Relaxed structures from a DFT study of these cases:
- MoO2Cl2 adsorbed on a full inhibitor layer of pinacolborane (bound by HBpin + H* → BC6H12O2* + H2; 2.7 per nm²) on amorphous Al2O3 with 7.2 OH per nm²
- the reaction O-[C6H12BO2]* + MoO2Cl2 → O-MoO2Cl* + [C6H12BO2]Cl at a full inhibitor layer of pinacolborane (bound by HBpin + H* → BC6H12O2* + H2; 2.7 per nm²) on amorphous Al2O3 with 7.2 OH per nm²
- the reaction O-H* + MoO2Cl2 → O-MoO2Cl* + HCl at a full inhibitor layer of pinacolborane (bound by HBpin + H* → BC6H12O2* + H2; 2.7 per nm²) on amorphous Al2O3 with 7.2 OH per nm²
- MoO2Cl2 adsorbed on a full inhibitor layer of pinacolborane (bound by HBpin + H* → BC6H12O2* + H2; 2.7 per nm²), less one molecule per cell, on amorphous Al2O3 with 7.2 OH per nm²
- the reaction O-H* + MoO2Cl2 → O-MoO2Cl* + HCl at a full inhibitor layer of pinacolborane (bound by HBpin + H* → BC6H12O2* + H2; 2.7 per nm²), less one molecule per cell, on amorphous Al2O3 with 7.2 OH per nm²
- the reaction O-[C6H12BO2]* + MoO2Cl2 → O-MoOCl2(O[C6H12BO2])* at a full inhibitor layer of pinacolborane (bound by HBpin + H* → BC6H12O2* + H2; 2.7 per nm²), less one molecule per cell, on amorphous Al2O3 with 7.2 OH per nm²

They can include metastable forms and reference structures, such as a clean host or a free molecule. Learned potentials proposed many of the starting structures, and made any amorphous part.

A slab (Al36B3C18Cl2H47MoO69), relaxed in r2SCAN+rVV10 with the first 52 atoms held:
176
Lattice="10.3634 0 0 -0.0736 10.699 0 0 0 30" pbc="T T F"
H 0.559 4.656 6
H 9.607 0.713 6.199
H 5.632 10.403 6.731
O 0.467 5.129 6.829
O 9.748 10.666 6.761
H 9.216 6.821 7.071
O 5.081 10.394 7.52
H 5.85 3.325 7.611
H 1.074 0.032 7.696
O 8.667 6.339 7.703
O 9.895 2.857 7.856
O 7.309 9.059 7.923
O 7.394 1.112 8.008
O 5.21 2.731 8.013
O 2.407 3.369 8.13
Al 9.449 4.684 8.081
Al 1.776 5.05 8.104
O 2.843 6.349 8.106
Al 8.641 10.293 8.097
O 1.708 0.529 8.281
Al 1.059 2.227 8.485
Al 5.694 1.061 8.626
O 7.882 4.029 8.639
O 9.609 8.793 8.656
Al 8.473 2.212 8.85
Al 5.698 9.097 8.78
Al 8.071 7.672 8.858
O 3.776 9.044 9.201
Al 3.864 3.176 9.336
O 0.419 4.942 9.326
O 9.387 0.712 9.424
Al 3.141 7.388 9.432
O 4.031 1.361 9.509
O 6.329 7.542 9.528
Al 2.936 10.63 9.5
O 5.972 10.427 9.972
Al 6.879 4.149 10.114
O 0.801 2.328 10.245
O 5.134 4.168 10.174
Al 10.305 8.272 10.16
O 1.593 7.613 10.329
O 9.011 7.104 10.36
O 7.605 2.534 10.503
O 2.728 4.054 10.619
Al 0.226 0.58 10.739
O 4.096 6.629 10.674
Al 0.954 4.024 10.781
O 1.936 10.629 10.955
O 7.274 5.504 11.122
Al 5.875 6.843 11.183
O 9.971 9.604 11.252
Al 4.009 4.947 11.604
Al 5.893 10.127 11.649
Al 8.892 5.928 11.702
O 10.048 4.532 11.952
Al 8.032 1.811 12.079
Al 1.991 7.27 12.09
O 9.761 1.33 12.217
O 6.372 8.44 12.182
O 4.391 10.522 12.524
O 6.922 0.547 12.555
O 2.471 5.647 12.564
O 5.234 5.969 12.62
O 4.517 3.565 12.743
O 0.264 7.422 12.667
Al 2.546 10.378 12.689
Al 10.082 9.121 12.896
O 2.73 8.529 13.085
O 7.663 3.12 13.183
O 2.305 1.407 13.331
O 8.603 5.912 13.513
O 0.871 10.208 13.546
Al 0.398 1.19 13.724
Al 6.02 3.328 13.746
Al 3.494 2.581 13.797
Al 9.643 4.33 13.808
Al 7.059 8.478 13.859
O 8.811 8.613 13.968
Al 5.311 0.203 14.089
Al 2.254 5.344 14.307
Al 5.124 6.125 14.326
O 5.075 1.909 14.449
O 0.282 2.888 14.393
O 0.53 5.478 14.513
Al 9.978 7.028 14.456
H 1.227 3.237 14.685
O 2.619 3.722 14.772
O 6.485 7.128 14.811
O 6.612 9.961 14.755
O 9.38 0.9 14.927
O 6.047 4.695 14.896
O 3.489 6.544 14.873
Al 2.85 8.31 14.976
O 3.891 9.927 14.957
Al 7.636 5.621 15.101
O 1.018 7.993 15.223
O 8.631 4.113 15.363
Al 8.041 10.588 15.63
Al 9.103 2.472 15.851
O 8.86 6.735 15.932
H 4.021 10.052 15.912
H 0.874 7.966 16.204
H 8.602 7.59 16.344
O 7.53 1.478 16.382
H 2.899 1.799 16.678
H 4.484 3.545 16.684
O 3.181 8.424 16.768
O 8.478 9.374 16.782
O 5.342 0.793 17.065
H 0.255 5.411 17.066
B 6.445 1.606 17.204
H 2.65 0.163 17.341
O 10.027 2.49 17.306
H 2 5.34 17.376
C 2.984 1.177 17.57
H 8.912 9.668 17.589
C 4.308 3.696 17.749
C 1.014 5.386 17.847
O 1.16 7.773 17.849
B 2.564 7.859 17.796
H 3.233 3.756 17.902
H 4.756 4.649 18.043
C 4.398 1.158 18.122
O 6.335 2.535 18.197
H 2.303 1.59 18.32
H 0.861 4.481 18.43
H 9.134 6.594 18.499
B 9.818 2.142 18.57
C 4.919 2.572 18.562
C 0.891 6.627 18.711
Cl 6.428 7.694 18.697
H 4.235 9.818 18.753
O 3.144 7.246 18.899
O 9.079 1.033 18.974
C 4.527 0.092 19.194
C 9.869 6.735 19.291
H 5.54 0.066 19.596
H 2.796 4.737 19.639
O 10.329 2.838 19.661
C 2.052 6.756 19.739
H 9.7 7.699 19.766
H 3.827 0.267 20.014
C 4.79 2.825 20.047
H 9.717 5.952 20.037
H 10.085 9.697 20.065
H 0.974 0.306 20.174
H 7.75 3.184 20.191
H 3.739 2.772 20.344
H 5.157 3.819 20.293
H 1.622 8.777 20.35
C 9.268 0.896 20.405
C 2.432 5.441 20.377
H 5.347 2.093 20.631
H 7.738 10.056 20.592
C -0.028 10.615 20.596
H 7.146 0.984 20.784
C 9.643 2.347 20.838
C 1.796 7.805 20.805
H 1.559 5.001 20.862
Mo 6.295 7.375 20.908
C 7.997 0.348 21.012
C 8.421 3.232 21.05
H 3.209 5.589 21.128
H 8.75 4.265 21.176
O 5.674 5.853 21.249
H 0.937 7.545 21.426
H 2.671 7.881 21.45
O 7.851 7.391 21.537
H 0.136 10.369 21.646
H 1.169 1.948 21.822
H 7.866 2.944 21.946
C 0.212 2.426 22.03
Cl 5.123 8.934 22.038
H 8.087 0.244 22.095
H 0.399 3.471 22.284
H 10.125 1.946 22.901

A slab (Al36B3C18Cl2H47MoO69), relaxed in r2SCAN+rVV10 with the first 52 atoms held:
176
Lattice="10.3634 0 0 -0.0736 10.699 0 0 0 30" pbc="T T F"
H 0.559 4.656 6
H 9.607 0.713 6.199
H 5.632 10.403 6.731
O 0.467 5.129 6.829
O 9.748 10.666 6.761
H 9.216 6.821 7.071
O 5.081 10.394 7.52
H 5.85 3.325 7.611
H 1.074 0.032 7.696
O 8.667 6.339 7.703
O 9.895 2.857 7.856
O 7.309 9.059 7.923
O 7.394 1.112 8.008
O 5.21 2.731 8.013
O 2.407 3.369 8.13
Al 9.449 4.684 8.081
Al 1.776 5.05 8.104
O 2.843 6.349 8.106
Al 8.641 10.293 8.097
O 1.708 0.529 8.281
Al 1.059 2.227 8.485
Al 5.694 1.061 8.626
O 7.882 4.029 8.639
O 9.609 8.793 8.656
Al 8.473 2.212 8.85
Al 5.698 9.097 8.78
Al 8.071 7.672 8.858
O 3.776 9.044 9.201
Al 3.864 3.176 9.336
O 0.419 4.942 9.326
O 9.387 0.712 9.424
Al 3.141 7.388 9.432
O 4.031 1.361 9.509
O 6.329 7.542 9.528
Al 2.936 10.63 9.5
O 5.972 10.427 9.972
Al 6.879 4.149 10.114
O 0.801 2.328 10.245
O 5.134 4.168 10.174
Al 10.305 8.272 10.16
O 1.593 7.613 10.329
O 9.011 7.104 10.36
O 7.605 2.534 10.503
O 2.728 4.054 10.619
Al 0.226 0.58 10.739
O 4.096 6.629 10.674
Al 0.954 4.024 10.781
O 1.936 10.629 10.955
O 7.274 5.504 11.122
Al 5.875 6.843 11.183
O 9.971 9.604 11.252
Al 4.009 4.947 11.604
Al 5.89 10.127 11.648
Al 8.893 5.928 11.701
O 10.048 4.531 11.951
Al 8.029 1.811 12.081
Al 1.992 7.269 12.087
O 9.757 1.326 12.221
O 6.37 8.443 12.186
O 4.39 10.526 12.521
O 6.915 0.548 12.561
O 2.472 5.648 12.564
O 5.233 5.97 12.62
O 4.519 3.563 12.742
O 0.267 7.417 12.662
Al 2.547 10.381 12.688
Al 10.086 9.117 12.894
O 2.729 8.532 13.081
O 7.663 3.118 13.186
O 2.303 1.407 13.331
O 8.602 5.909 13.511
O 0.871 10.207 13.548
Al 0.396 1.188 13.729
Al 6.019 3.33 13.749
Al 3.494 2.581 13.795
Al 9.642 4.329 13.808
Al 7.061 8.483 13.862
O 8.813 8.599 13.954
Al 5.321 0.208 14.082
Al 2.252 5.348 14.306
Al 5.123 6.131 14.326
O 0.281 2.889 14.386
Al 9.97 7.024 14.449
O 5.075 1.911 14.452
O 0.528 5.478 14.517
H 1.226 3.238 14.678
O 2.618 3.725 14.764
O 6.484 7.132 14.811
O 6.621 9.967 14.765
O 6.044 4.699 14.895
O 3.487 6.551 14.873
O 3.9 9.928 14.947
O 9.392 0.899 14.951
Al 2.844 8.318 14.965
Al 7.633 5.62 15.099
O 1.01 7.99 15.216
O 8.633 4.117 15.364
Al 8.035 10.608 15.65
Al 9.102 2.482 15.862
O 8.857 6.733 15.932
H 4.019 10.059 15.904
H 0.87 7.953 16.194
H 8.581 7.592 16.323
O 7.533 1.506 16.379
H 4.332 3.568 16.646
H 2.9 1.743 16.663
O 3.147 8.455 16.755
O 8.471 9.37 16.78
O 5.368 0.8 17.097
B 6.437 1.664 17.187
H 0.239 5.414 17.173
O 10.057 2.502 17.301
H 2.716 0.112 17.355
H 1.989 5.371 17.447
H 9.164 9.532 17.425
C 3.001 1.145 17.569
C 4.192 3.722 17.715
B 2.537 7.917 17.8
H 3.123 3.725 17.916
C 1.014 5.417 17.939
O 1.133 7.805 17.865
H 4.605 4.699 17.98
C 4.409 1.192 18.13
O 6.286 2.661 18.098
H 2.298 1.54 18.305
C 4.89 2.642 18.515
H 0.894 4.522 18.547
B 9.899 2.158 18.574
H 9.134 6.635 18.584
C 0.893 6.68 18.77
Cl 6.459 7.804 18.819
O 3.135 7.361 18.919
H 4.276 9.881 18.855
O 8.817 1.452 19.087
C 4.556 0.178 19.249
C 9.878 6.79 19.366
H 5.573 0.187 19.644
O 0.47 2.45 19.565
H 0.198 10.345 19.634
H 2.816 4.845 19.712
C 2.067 6.867 19.779
H 9.716 7.758 19.831
H 8.917 9.713 19.797
C 4.815 2.928 19.999
H 3.86 0.382 20.064
H 9.737 6.018 20.126
H 5.185 3.932 20.202
H 3.778 2.871 20.338
H 1.531 8.88 20.348
C 9.676 10.335 20.275
C 9.176 1.032 20.42
C 2.52 5.589 20.443
H 5.405 2.217 20.573
H 8.801 3.718 20.739
C 10.239 2.099 20.834
C 1.785 7.934 20.823
H 7.262 0.229 20.948
Mo 6.383 7.511 21.033
H 1.713 5.174 21.05
H 3.368 5.786 21.101
H 9.934 9.884 21.234
H 1.524 0.776 21.294
C 7.947 1 21.303
H 7.423 1.953 21.291
C 9.59 3.356 21.401
O 5.882 5.95 21.398
H 2.676 8.084 21.43
H -0.016 4.134 21.494
H 0.966 7.64 21.482
O 7.936 7.664 21.651
C 0.964 1.589 21.757
H 1.66 2.398 21.987
Cl 5.102 9.004 22.132
H 8.219 0.756 22.332
H 9.163 3.178 22.389
H 0.539 1.228 22.697

A slab (Al36B3C18H47O67), relaxed in r2SCAN+rVV10 with the first 52 atoms held:
171
Lattice="10.3634 0 0 -0.0736 10.699 0 0 0 30" pbc="T T F"
H 0.559 4.656 6
H 9.607 0.713 6.199
H 5.632 10.403 6.731
O 0.467 5.129 6.829
O 9.748 10.666 6.761
H 9.216 6.821 7.071
O 5.081 10.394 7.52
H 5.85 3.325 7.611
H 1.074 0.032 7.696
O 8.667 6.339 7.703
O 9.895 2.857 7.856
O 7.309 9.059 7.923
O 7.394 1.112 8.008
O 5.21 2.731 8.013
O 2.407 3.369 8.13
Al 9.449 4.684 8.081
Al 1.776 5.05 8.104
O 2.843 6.349 8.106
Al 8.641 10.293 8.097
O 1.708 0.529 8.281
Al 1.059 2.227 8.485
Al 5.694 1.061 8.626
O 7.882 4.029 8.639
O 9.609 8.793 8.656
Al 8.473 2.212 8.85
Al 5.698 9.097 8.78
Al 8.071 7.672 8.858
O 3.776 9.044 9.201
Al 3.864 3.176 9.336
O 0.419 4.942 9.326
O 9.387 0.712 9.424
Al 3.141 7.388 9.432
O 4.031 1.361 9.509
O 6.329 7.542 9.528
Al 2.936 10.63 9.5
O 5.972 10.427 9.972
Al 6.879 4.149 10.114
O 0.801 2.328 10.245
O 5.134 4.168 10.174
Al 10.305 8.272 10.16
O 1.593 7.613 10.329
O 9.011 7.104 10.36
O 7.605 2.534 10.503
O 2.728 4.054 10.619
Al 0.226 0.58 10.739
O 4.096 6.629 10.674
Al 0.954 4.024 10.781
O 1.936 10.629 10.955
O 7.274 5.504 11.122
Al 5.875 6.843 11.183
O 9.971 9.604 11.252
Al 4.009 4.947 11.604
Al 5.894 10.126 11.647
Al 8.891 5.929 11.703
O 10.052 4.537 11.955
Al 8.03 1.813 12.08
Al 1.99 7.269 12.09
O 9.76 1.332 12.215
O 6.375 8.44 12.182
O 4.392 10.524 12.518
O 6.919 0.547 12.557
O 2.469 5.646 12.564
O 5.234 5.969 12.619
O 4.514 3.567 12.746
O 0.268 7.426 12.676
Al 2.55 10.382 12.688
Al 10.084 9.124 12.897
O 2.733 8.53 13.082
O 7.655 3.12 13.179
O 2.305 1.414 13.324
O 8.609 5.918 13.515
O 0.877 10.211 13.541
Al 0.404 1.193 13.718
Al 6.018 3.331 13.748
Al 3.495 2.583 13.802
Al 9.656 4.343 13.813
Al 7.06 8.481 13.859
O 8.813 8.622 13.974
Al 5.322 0.21 14.08
Al 2.258 5.345 14.309
Al 5.124 6.129 14.326
O 0.286 2.893 14.388
O 5.076 1.912 14.453
O 0.536 5.489 14.527
Al 9.975 7.035 14.468
H 1.234 3.24 14.687
O 2.618 3.722 14.778
O 6.487 7.129 14.804
O 6.617 9.966 14.755
O 9.395 0.897 14.923
O 6.045 4.698 14.898
O 3.487 6.55 14.867
O 3.889 9.945 14.944
Al 2.848 8.32 14.964
Al 7.635 5.622 15.1
O 1.008 8.009 15.236
O 8.635 4.115 15.356
Al 8.055 10.584 15.625
Al 9.123 2.476 15.837
O 8.854 6.737 15.937
H 4.006 10.07 15.9
H 0.858 8.038 16.208
O 7.557 1.485 16.372
H 8.591 7.588 16.357
H 4.49 3.512 16.718
O 3.162 8.445 16.739
H 2.93 1.742 16.779
O 8.484 9.382 16.794
O 5.383 0.799 17.093
B 6.484 1.616 17.206
O 10.065 2.51 17.284
H 0.084 5.575 17.294
H 2.713 0.121 17.484
H 1.83 5.336 17.46
H 8.916 9.705 17.591
C 3.045 1.142 17.683
C 4.338 3.679 17.784
B 2.6 7.852 17.782
H 3.265 3.729 17.959
H 4.777 4.643 18.05
C 0.896 5.475 18.013
O 1.206 7.847 17.976
C 4.477 1.147 18.186
O 6.393 2.55 18.196
H 2.384 1.57 18.442
B 9.909 2.103 18.535
C 4.988 2.574 18.597
H 0.712 4.586 18.609
O 3.255 7.147 18.778
H 4.383 9.802 18.814
O 9.205 0.962 18.923
C 0.962 6.722 18.878
H 9.203 6.991 18.896
C 4.669 0.08 19.252
H 5.697 0.069 19.614
O 0.083 2.762 19.639
C 10.019 6.909 19.617
H 2.685 4.652 19.66
C 2.249 6.769 19.755
H 0.059 9.676 19.793
H 1.211 0.341 20.045
H 3.996 0.235 20.098
C 4.915 2.847 20.083
H 7.868 2.986 20.238
H 9.827 6.03 20.237
C 9.473 0.765 20.334
H 5.302 3.845 20.292
H 10.015 7.79 20.254
H 3.878 2.807 20.425
C 2.604 5.446 20.393
H 2.031 8.83 20.366
C 0.24 10.546 20.421
H 8.015 9.842 20.558
H 5.497 2.122 20.651
H 7.372 0.738 20.822
C 9.807 2.21 20.812
C 2.245 7.863 20.813
H 3.553 5.535 20.924
C 8.262 0.133 20.984
C 8.56 3.042 21.079
H 1.832 5.165 21.113
H 8.855 4.084 21.213
H 3.237 7.909 21.264
H 0.426 10.212 21.443
H 1.516 7.665 21.601
H 1.366 1.842 21.744
C 0.401 2.285 21.985
H 8.045 2.715 21.985
H 8.418 0.019 22.059
H 0.562 3.328 22.26
H 10.348 1.768 22.853

A slab (Al36B3C18H47O67), relaxed in r2SCAN+rVV10 with the first 52 atoms held:
171
Lattice="10.3634 0 0 -0.0736 10.699 0 0 0 30" pbc="T T F"
H 0.559 4.656 6
H 9.607 0.713 6.199
H 5.632 10.403 6.731
O 0.467 5.129 6.829
O 9.748 10.666 6.761
H 9.216 6.821 7.071
O 5.081 10.394 7.52
H 5.85 3.325 7.611
H 1.074 0.032 7.696
O 8.667 6.339 7.703
O 9.895 2.857 7.856
O 7.309 9.059 7.923
O 7.394 1.112 8.008
O 5.21 2.731 8.013
O 2.407 3.369 8.13
Al 9.449 4.684 8.081
Al 1.776 5.05 8.104
O 2.843 6.349 8.106
Al 8.641 10.293 8.097
O 1.708 0.529 8.281
Al 1.059 2.227 8.485
Al 5.694 1.061 8.626
O 7.882 4.029 8.639
O 9.609 8.793 8.656
Al 8.473 2.212 8.85
Al 5.698 9.097 8.78
Al 8.071 7.672 8.858
O 3.776 9.044 9.201
Al 3.864 3.176 9.336
O 0.419 4.942 9.326
O 9.387 0.712 9.424
Al 3.141 7.388 9.432
O 4.031 1.361 9.509
O 6.329 7.542 9.528
Al 2.936 10.63 9.5
O 5.972 10.427 9.972
Al 6.879 4.149 10.114
O 0.801 2.328 10.245
O 5.134 4.168 10.174
Al 10.305 8.272 10.16
O 1.593 7.613 10.329
O 9.011 7.104 10.36
O 7.605 2.534 10.503
O 2.728 4.054 10.619
Al 0.226 0.58 10.739
O 4.096 6.629 10.674
Al 0.954 4.024 10.781
O 1.936 10.629 10.955
O 7.274 5.504 11.122
Al 5.875 6.843 11.183
O 9.971 9.604 11.252
Al 4.009 4.947 11.604
Al 5.895 10.126 11.648
Al 8.891 5.928 11.703
O 10.052 4.537 11.956
Al 8.031 1.812 12.079
Al 1.989 7.268 12.09
O 9.761 1.332 12.215
O 6.374 8.439 12.181
O 4.393 10.522 12.521
O 6.925 0.544 12.555
O 2.468 5.645 12.564
O 5.233 5.968 12.619
O 4.513 3.567 12.747
O 0.268 7.426 12.676
Al 2.55 10.38 12.689
Al 10.083 9.123 12.897
O 2.732 8.528 13.084
O 7.656 3.118 13.181
O 2.306 1.411 13.327
O 8.608 5.917 13.515
O 0.876 10.209 13.542
Al 0.404 1.192 13.718
Al 6.018 3.33 13.747
Al 3.494 2.582 13.801
Al 9.655 4.342 13.813
Al 7.059 8.48 13.858
O 8.812 8.622 13.975
Al 5.315 0.207 14.086
Al 2.257 5.344 14.308
Al 5.123 6.128 14.325
O 0.285 2.892 14.389
O 5.075 1.911 14.453
O 0.535 5.489 14.529
Al 9.974 7.035 14.469
H 1.234 3.238 14.688
O 2.617 3.721 14.779
O 6.485 7.129 14.804
O 6.613 9.964 14.755
O 9.395 0.895 14.923
O 6.045 4.697 14.898
O 3.486 6.547 14.868
O 3.881 9.946 14.948
Al 2.846 8.317 14.966
Al 7.634 5.621 15.1
O 1.006 8.008 15.239
O 8.635 4.115 15.358
Al 8.053 10.583 15.623
Al 9.121 2.475 15.836
O 8.851 6.737 15.938
H 3.994 10.071 15.905
H 0.857 8.035 16.211
O 7.557 1.482 16.372
H 8.589 7.588 16.356
H 4.498 3.511 16.719
O 3.161 8.439 16.74
H 2.927 1.744 16.784
O 8.48 9.382 16.795
O 5.38 0.8 17.09
B 6.484 1.614 17.205
O 10.061 2.508 17.285
H 0.065 5.577 17.301
H 2.707 0.123 17.489
H 1.809 5.324 17.461
H 8.908 9.708 17.593
C 3.043 1.144 17.687
C 4.344 3.679 17.785
B 2.599 7.841 17.781
H 3.271 3.734 17.958
C 0.879 5.471 18.017
O 1.205 7.842 17.979
H 4.787 4.641 18.051
C 4.476 1.146 18.187
O 6.396 2.543 18.2
H 2.386 1.574 18.448
B 9.908 2.095 18.534
C 4.99 2.571 18.599
H 0.689 4.584 18.615
O 3.253 7.129 18.772
H 4.385 9.799 18.808
O 9.208 0.951 18.919
C 0.957 6.718 18.881
H 9.2 7.008 18.908
C 4.673 0.076 19.248
H 5.703 0.063 19.605
O 0.081 2.752 19.64
C 10.018 6.914 19.625
H 2.658 4.633 19.662
C 2.248 6.757 19.753
H 0.081 9.671 19.772
H 1.223 0.342 20.033
H 4.004 0.228 20.098
C 4.914 2.843 20.085
H 7.864 2.958 20.24
H 9.819 6.035 20.242
C 9.482 0.748 20.328
H 5.303 3.84 20.295
H 10.026 7.792 20.267
H 3.877 2.806 20.423
C 2.595 5.432 20.392
H 2.045 8.82 20.365
C 0.255 10.538 20.407
H 8.037 9.813 20.551
H 5.493 2.117 20.654
H 7.382 0.703 20.822
C 9.808 2.193 20.811
C 2.254 7.851 20.811
H 3.551 5.513 20.911
C 8.277 0.105 20.98
C 8.556 3.017 21.082
H 1.829 5.163 21.123
H 8.845 4.06 21.217
H 3.249 7.891 21.259
H 0.445 10.197 21.426
H 1.527 7.658 21.602
H 1.369 1.832 21.742
C 0.401 2.268 21.985
H 8.043 2.684 21.987
H 8.364 10.688 22.054
H 0.557 3.311 22.264
H -0.012 1.746 22.851

A slab (Al36B3C18Cl2H47MoO69), relaxed in r2SCAN+rVV10 with the first 52 atoms held:
176
Lattice="10.3634 0 0 -0.0736 10.699 0 0 0 30" pbc="T T F"
H 0.559 4.656 6
H 9.607 0.713 6.199
H 5.632 10.403 6.731
O 0.467 5.129 6.829
O 9.748 10.666 6.761
H 9.216 6.821 7.071
O 5.081 10.394 7.52
H 5.85 3.325 7.611
H 1.074 0.032 7.696
O 8.667 6.339 7.703
O 9.895 2.857 7.856
O 7.309 9.059 7.923
O 7.394 1.112 8.008
O 5.21 2.731 8.013
O 2.407 3.369 8.13
Al 9.449 4.684 8.081
Al 1.776 5.05 8.104
O 2.843 6.349 8.106
Al 8.641 10.293 8.097
O 1.708 0.529 8.281
Al 1.059 2.227 8.485
Al 5.694 1.061 8.626
O 7.882 4.029 8.639
O 9.609 8.793 8.656
Al 8.473 2.212 8.85
Al 5.698 9.097 8.78
Al 8.071 7.672 8.858
O 3.776 9.044 9.201
Al 3.864 3.176 9.336
O 0.419 4.942 9.326
O 9.387 0.712 9.424
Al 3.141 7.388 9.432
O 4.031 1.361 9.509
O 6.329 7.542 9.528
Al 2.936 10.63 9.5
O 5.972 10.427 9.972
Al 6.879 4.149 10.114
O 0.801 2.328 10.245
O 5.134 4.168 10.174
Al 10.305 8.272 10.16
O 1.593 7.613 10.329
O 9.011 7.104 10.36
O 7.605 2.534 10.503
O 2.728 4.054 10.619
Al 0.226 0.58 10.739
O 4.096 6.629 10.674
Al 0.954 4.024 10.781
O 1.936 10.629 10.955
O 7.274 5.504 11.122
Al 5.875 6.843 11.183
O 9.971 9.604 11.252
Al 4.009 4.947 11.604
Al 8.877 5.937 11.715
Al 5.94 10.154 11.675
O 10.043 4.553 11.948
Al 8.107 1.811 12.053
Al 1.972 7.28 12.117
O 6.374 8.419 12.14
O 9.833 1.354 12.195
O 7.112 0.48 12.49
O 2.451 5.65 12.572
O 5.217 5.961 12.612
O 4.437 10.48 12.624
O 4.558 3.532 12.718
O 0.222 7.472 12.73
Al 2.569 10.331 12.682
Al 10.049 9.176 12.908
O 2.749 8.494 13.143
O 7.743 3.094 13.211
O 2.357 1.38 13.317
O 8.6 5.945 13.54
O 0.919 10.19 13.508
Al 0.497 1.193 13.669
Al 6.061 3.271 13.725
Al 3.525 2.573 13.773
Al 9.606 4.34 13.797
Al 6.995 8.443 13.807
O 8.721 8.891 14.015
Al 5.171 0.118 14.276
O 0.282 2.892 14.333
Al 2.249 5.326 14.316
Al 5.121 6.073 14.319
O 5.081 1.868 14.448
O 0.526 5.471 14.528
Al 9.977 6.999 14.477
H 1.22 3.241 14.65
O 2.617 3.698 14.728
O 6.53 9.901 14.734
O 9.526 0.819 14.833
O 6.047 4.637 14.847
O 6.455 7.11 14.78
O 3.488 6.506 14.907
Al 2.821 8.238 15.09
O 3.781 9.88 15.137
Al 7.581 5.546 15.304
O 0.974 8.004 15.266
Al 8.175 10.413 15.306
O 8.69 4.099 15.415
Al 9.15 2.373 15.725
O 8.795 6.948 15.853
O 7.617 1.359 16.095
H 3.892 9.974 16.1
H 0.831 8.039 16.224
H 4.286 3.255 16.488
O 8.655 9.439 16.771
B 6.584 1.637 16.932
H 9.92 4.706 16.947
O 2.97 8.314 16.899
O 5.501 0.802 17.078
O 10.095 2.345 17.163
O 7.038 5.898 17.154
H 2.941 1.447 17.279
Mo 7.679 7.524 17.349
O 6.281 8.432 17.32
H 4.757 4.655 17.446
C 4.344 3.646 17.5
H 8.753 10.014 17.552
O 6.561 2.756 17.707
Cl 0.252 5.469 17.733
H 3.331 3.691 17.901
C 3.356 1.02 18.195
B 2.992 7.976 18.189
H 3.083 10.646 18.211
C 4.842 1.269 18.304
C 5.25 2.777 18.348
B 10.051 2.042 18.45
O 1.909 7.457 18.897
O 9.202 1.079 19.018
H 2.83 1.485 19.032
O 4.085 8.139 19.04
H 3.5 5.352 19.245
H 5.246 10.109 19.238
C 5.487 0.471 19.418
H 6.561 0.663 19.429
O 0.5 2.635 19.403
Cl 8.396 7.691 19.482
C 5.433 3.334 19.741
H 5.761 4.371 19.665
H 1.852 4.913 19.703
H 1.149 0.051 19.771
C 2.731 5.481 20.003
H 10.133 9.59 19.996
C 2.396 6.953 20.164
H 6.188 2.777 20.293
H 4.493 3.305 20.295
H 8.484 3.405 20.304
H 5.074 0.743 20.39
C 9.643 0.919 20.399
C 3.689 7.81 20.392
C 0.222 10.494 20.4
H 5.161 6.218 20.475
H 2.702 9.724 20.634
C 10.309 2.299 20.69
H 3.106 5.074 20.944
H 0.454 6.49 20.915
C 9.295 3.384 21.035
H 9.8 4.351 21.001
H 7.975 10.315 21.013
C 4.844 7.081 21.055
H 5.693 7.762 21.139
H 7.69 1.333 21.245
C 1.306 7.105 21.207
C 3.41 9.091 21.165
C 8.474 0.58 21.297
H 0.967 8.133 21.3
H 4.335 9.644 21.303
H 1.878 1.616 21.397
H 0.578 10.284 21.409
C 1.062 2.264 21.716
H 1.458 3.272 21.852
H 8.873 3.245 22.032
H 4.571 6.75 22.06
H 1.659 6.759 22.182
H 3.003 8.863 22.152
H 8.815 0.508 22.332
H 0.691 1.91 22.68
